{"formula": "SiH4", "sg": "No. 217", "case": "under biaxial strain of -0.8% in the (111) plane", "xc": "r²SCAN+rVV10", "remark": "doubtful", "hole conductivity effective mass (directional harmonic mean) [mₑ]": 1.243}
{"formula": "C28H14S2", "sg": "No. 2", "xc": "DFT (r2SCAN)", "hole conductivity effective mass (directional harmonic mean) [mₑ]": 2.432}
{"formula": "SrNa2SiTe4", "sg": "No. 23", "xc": "DFT (r2SCAN)", "hole conductivity effective mass (directional harmonic mean) [mₑ]": 0.724}
{"formula": "Pb2SnZnS4", "sg": "No. 123", "xc": "DFT (r2SCAN)", "hole conductivity effective mass (directional harmonic mean) [mₑ]": 0.157, "optical transition energy (median) [eV]": 3.050}
{"formula": "Ba5Hf4O13", "sg": "No. 139", "case": "-1% [001] uniaxial strain", "xc": "DFT (r2SCAN)", "remark": "doubtful", "hole conductivity effective mass (directional harmonic mean) [mₑ]": 1.515}
{"formula": "C2HgN2Te2", "sg": "No. 12", "xc": "DFT (LDA)", "hole conductivity effective mass (directional harmonic mean) [mₑ]": 0.829}
{"formula": "In2Ga2Al3As7", "sg": "No. 160", "xc": "AK13", "hole conductivity effective mass (directional harmonic mean) [mₑ]": 0.290}
{"formula": "BaTl2Se2O8", "sg": "No. 166", "xc": "r²SCAN+rVV10", "remark": "doubtful", "hole conductivity effective mass (directional harmonic mean) [mₑ]": 2.851}
{"formula": "SiCl3", "sg": "R-3", "xc": "rev-vdW-DF2", "remark": "doubtful", "hole conductivity effective mass (directional harmonic mean) [mₑ]": 2.466}
{"formula": "C16H4Cl4N4", "sg": "No. 2", "case": "under biaxial strain of +0.5% in the (001) plane", "xc": "rVV10", "remark": "doubtful", "hole conductivity effective mass (directional harmonic mean) [mₑ]": 1.263}
{"formula": "Li2BaSiO4", "sg": "No. 121", "case": "ε_biax = +2% in the (100) plane, all other strains zero", "xc": "DFT (r2SCAN)", "hole conductivity effective mass (directional harmonic mean) [mₑ]": 1.345, "optical transition energy (median) [eV]": 11.29, "energy relative to the unstrained structure [meV/atom]": 5.054, "half-trace of the in-plane stress tensor (compression negative) [GPa]": 3.562}
{"formula": "GeH2Br2", "sg": "No. 12", "case": "with the lattice vectors of GeH2Cl2", "xc": "hybrid DFT (HSE06)", "remark": "doubtful", "hole conductivity effective mass (directional harmonic mean) [mₑ]": 1.432}
{"formula": "AsOF", "sg": "No. 4", "case": "under biaxial strain of +0.5% in the (010) plane", "xc": "PBEsol+D3(BJ)", "hole conductivity effective mass (directional harmonic mean) [mₑ]": 1.869}
{"formula": "InGaP2", "sg": "P3m1", "case": "-0.75% biaxial strain in the (0001) plane", "xc": "AM05", "hole conductivity effective mass (directional harmonic mean) [mₑ]": 0.204}
{"formula": "CdHgZn2S3Se", "sg": "Cm", "xc": "DFT (r2SCAN)", "hole conductivity effective mass (directional harmonic mean) [mₑ]": 0.319}
{"formula": "C2ClNO", "sg": "No. 2", "case": "at 1 GPa", "xc": "PBEsol+D3(BJ)", "remark": "doubtful", "hole conductivity effective mass (directional harmonic mean) [mₑ]": 3.352}
{"formula": "PbCd4Se5", "sg": "No. 44", "xc": "mBJ", "hole conductivity effective mass (directional harmonic mean) [mₑ]": 2.155}
{"formula": "Ba3ZrTi2O9", "sg": "No. 38", "case": "at 12 GPa", "xc": "r²SCAN-L", "remark": "doubtful", "hole conductivity effective mass (directional harmonic mean) [mₑ]": 1.427}
{"formula": "Si2CN4", "sg": "No. 41", "case": "under biaxial strain of -4.5% in the (010) plane", "xc": "WC", "remark": "doubtful", "hole conductivity effective mass (directional harmonic mean) [mₑ]": 1.984}
{"formula": "AlIn5P6", "sg": "P31m", "xc": "DFT (r2SCAN)", "hole conductivity effective mass (directional harmonic mean) [mₑ]": 0.262}
{"formula": "Ag2AlGaTe4", "sg": "No. 7", "xc": "DFT-PBEsol", "hole conductivity effective mass (directional harmonic mean) [mₑ]": 0.152}
{"formula": "MgB4", "sg": "No. 62", "case": "ε_biax = +2.4% in the (100) plane, all other strains zero", "xc": "SCAN+rVV10", "hole conductivity effective mass (directional harmonic mean) [mₑ]": 0.307}
{"formula": "Sc3InGa2Al4P10", "sg": "No. 5", "xc": "DFT-PBEsol", "hole conductivity effective mass (directional harmonic mean) [mₑ]": 0.797}
{"formula": "C8H2Cl4O4", "sg": "No. 12", "xc": "BEEF-vdW", "hole conductivity effective mass (directional harmonic mean) [mₑ]": 3.909}
{"formula": "C7H11NO5", "sg": "No. 2", "xc": "rVV10", "remark": "doubtful", "hole conductivity effective mass (directional harmonic mean) [mₑ]": 6.261}
{"formula": "Rb3K2LiAs2", "sg": "No. 166", "xc": "WC", "remark": "doubtful", "hole conductivity effective mass (directional harmonic mean) [mₑ]": 1.629}
{"formula": "Ba2UAg2S5", "sg": "No. 12", "xc": "optB88-vdW+U+SOC", "hole conductivity effective mass (directional harmonic mean) [mₑ]": 0.728, "max. atomic spin moment m_s [μB]": 1.669, "maximum absolute site-resolved orbital moment m_orb [μB]": 2.233}
{"formula": "zinc-blende CdS", "sg": "F-43m", "case": "+1% uniaxial strain along [110]", "expt.": "unstrained CdS (phase not stated): hole mass = 0.8 m_e (weighted average)", "xc": "mBJ", "hole conductivity effective mass (directional harmonic mean) [mₑ]": 0.541}
{"formula": "Na2SnBrI3", "sg": "I4mm", "case": "at 3 GPa", "xc": "N12", "remark": "doubtful: the k-mesh, or the interpolation on it, may be too coarse", "hole conductivity effective mass (directional harmonic mean) [mₑ]": 0.104}
{"formula": "C2H7N3S2", "sg": "No. 2", "xc": "r²SCAN+D3(BJ)", "remark": "doubtful", "hole conductivity effective mass (directional harmonic mean) [mₑ]": 3.838}
{"formula": "ScAgO2", "sg": "No. 194", "case": "with the lattice vectors of LuAgO2", "xc": "mBJ", "remark": "doubtful", "hole conductivity effective mass (directional harmonic mean) [mₑ]": 3.342}
{"formula": "Mo2VReTe8", "sg": "Imm2", "case": "-2% biaxial strain in the (010) plane", "xc": "rev-vdW-DF2", "hole conductivity effective mass (directional harmonic mean) [mₑ]": 1.587, "energy relative to the unstrained structure [meV/atom]": 9.766, "half-trace of the in-plane stress tensor (compression negative) [GPa]": -3.184}